Calculated properties

compound & system & functional & remark & G(products) − G(reactants) at 25 °C with each gas at 1 bar [eV] & G(products) − G(reactants) at 400 °C with each gas at 1 bar [eV] & G(products) − G(reactants) at 900 °C with each gas at 1 bar [eV] \\
\hline
non-crystalline MgSiO3 & reaction Si-O + H2 → Si-H + H-O of one molecule with one Si-O bond, scission of one typical 1.63 Å bond, first shell of attacked Si: 4 O, of departing O: 1 Si + 2 Mg, O-centered angles involving this bond 117° and 125° & r2SCAN+rVV10 & this method missed its lab check on reaction energies; a learned potential made the glass; other bonds change too; the search is unsure in glasses with a metal & 2.36 & 2.84 & 3.47 \\
non-crystalline La2Hf2O7 & reaction La-O + HF → La-F + H-O of one molecule with one La-O bond, one representative bond of length 2.4 Å between the attacked La (bound to 7 O) and the departing O (bound to 1 Hf and 2 La, at 100° and 106° to the bond) & r2SCAN+rVV10 & this method missed its lab check on reaction energies; a learned potential made the glass; other bonds change too; the search is unsure in glasses with a metal; the molecule falls apart with no barrier; the attacked bond doesn't fully break & -0.81 & -0.22 & 0.56 \\
amorphous GeS2 & reaction S-S + HBr → S-Br + H-S of one molecule with one S-S bond, at one 2.05 Å bond picked for a low transition state, with the attacked S bonded to 1 S and 1 Ge, and the leaving S to 1 S and 1 Ge at an angle of 101° to the bond & r2SCAN+rVV10 & this method missed its lab check on reaction energies; a learned potential made the glass & 0.22 & 0.72 & 1.36 \\
amorphous Si4O5N2 & reaction Si-O + HBr → Si-Br + H-O of one molecule with one Si-O bond, at one 1.64 Å bond picked as typical, with the attacked Si bonded to 3 O and 1 N, and the leaving O to 2 Si at an angle of 117° to the bond & r2SCAN+rVV10 & this method missed its lab check on reaction energies; a learned potential made the glass & 2.51 & 3.10 & 3.86 \\